First-principles data

Within DFT (PBEsol), Co4ZnAl5 [P4/mmm, No. 123] is found to have a min. optical phonon freq. at Γ (imag. as negative) of 84.28 cm⁻¹.
Within DFT (r2SCAN), a (100) slab of Ga2AlN2P [Imm2, No. 44] (5.1 Å film) is found to have an E_surf of 1.25 J m-2.